First-principles data

compound; case; functional; Hirshfeld charge on the As atom [e]; Hirshfeld charge on the hydroxo ligand [e]; least positive Hirshfeld charge on one isopropoxo ligand [e]; most positive Hirshfeld charge on one isopropoxo ligand [e]; Hirshfeld spin population on the As atom; Hirshfeld spin population on the hydroxo ligand
gaseous As(OH)(OiPr)2⁺; doublet, cation of: hydroxydiisopropoxyarsine; ωB97X-D3(BJ); 0.69; 0.02; 0.13; 0.16; 0.44; 0.14